First-principles data

PBEsol run on NaBiTi2O6 (space group I-42m) finished: energy of formation = -2.50 eV/atom
rSCAN run on BaAl2SnO6 (space group R32) (remark: doubtful: it includes the strain energy of another functional's geometry) finished: energy of formation = -2.53 eV/atom
r2SCAN run on W3Ta (space group P2/m) (remark: doubtful: it includes the strain energy of another functional's geometry) finished: energy of formation = -0.06 eV/atom
PBEsol run on ordered W0.5Mo0.5O3 (space group P4/nmm) finished: energy of formation = -2.08 eV/atom
PET-OMat-S (machine-learned potential) run on Zr5HfN6 (space group Pmmm) finished: energy of formation = -1.82 eV/atom
PBE run on Cu8O3S (space group P-42m) (remark: doubtful: it includes the strain energy of another functional's geometry) finished: energy of formation = -0.27 eV/atom
PBEsol run on BaPd2P2 (space group P4/mmm) finished: energy of formation = -0.85 eV/atom
PBEsol run on TiNi3Al2 (space group P-3m1) finished: energy of formation = -0.65 eV/atom
LDA run on GeGa2Te4 (space group R-3m) finished: energy of formation = -0.16 eV/atom
PBEsol run on YFe2 (space group Fd-3m) finished: energy of formation = -0.10 eV/atom
WC run on ordered Zr0.25Ti0.75Si (space group P2_1/m) (remark: doubtful: it includes the strain energy of another functional's geometry) finished: energy of formation = -0.84 eV/atom
PBEsol run on Mg3CdHg4O8 (space group Pm) finished: energy of formation = -1.21 eV/atom
PBE run on Ba2CuSe3 (space group P-6) finished: energy of formation = -1.06 eV/atom
r2SCAN run on TaTiW5Mo (space group R3m) finished: energy of formation = -0.06 eV/atom
PBEsol+D4 run on wurtzite AlSb finished: energy of formation = -0.06 eV/atom; vs experiment: AlSb (sphalerite, F-43m): formation enthalpy -12.44 kcal/mol (298 K, extrapolated from 800 K with constant ΔCp, solid-electrolyte emf)
PET-MAD-S 1.6 (machine-learned potential) run on TaNb5AsP5 (space group Cm) finished: energy of formation = -1.04 eV/atom
r2SCAN run on ZrSc3N4 (space group Pm-3m) finished: energy of formation = -2.18 eV/atom
PBE run on InScAlN3 (space group P3m1) (remark: doubtful: it includes the strain energy of another functional's geometry) finished: energy of formation = -0.81 eV/atom
PBE run on HfWN2 (space group P-6m2) finished: energy of formation = -0.98 eV/atom
r2SCAN+D3(BJ) run on YSc2AlN4 (space group I4/mmm) finished: energy of formation = -1.84 eV/atom
PBEsol run on Ge3Zn5O8 (space group Pm) (remark: doubtful: it includes the strain energy of another functional's geometry) finished: energy of formation = -1.27 eV/atom
r2SCAN run on ZnBeSeTe (space group P3m1) finished: energy of formation = -0.67 eV/atom
LDA run on IrPt2PdSi4 (space group Pm) (remark: doubtful: it includes the strain energy of another functional's geometry) finished: energy of formation = -0.73 eV/atom
MACE-MPA-0 (machine-learned potential) run on YSc3Ga2N6 (space group P3m1) finished: energy of formation = -1.21 eV/atom
PET-MAD-S 1.6 (machine-learned potential) run on LuYOsAg (space group F-43m) finished: energy of formation = -0.31 eV/atom
r2SCAN run on Pd8Ge3Si (space group P-6m2) finished: energy of formation = -0.40 eV/atom
rev-vdW-DF2 run on ScB7N8 (space group Amm2) finished: energy of formation = -1.02 eV/atom
PET-OMAD-S (machine-learned potential) run on Rb5Hg3 (space group P3m1) finished: energy of formation = -0.08 eV/atom
revPBE run on FeCl2, sheet finished: energy of formation = -0.83 eV/atom
PET-OMAD-S (machine-learned potential) run on RuPdGe2 (space group Pmc2_1) finished: energy of formation = -0.42 eV/atom
PBE run on Ba2TiPbO6 (space group P4/mmm) finished: energy of formation = -2.33 eV/atom
PBE run on Fe2Ag4GaSi (space group R-3m) finished: energy of formation = 0.34 eV/atom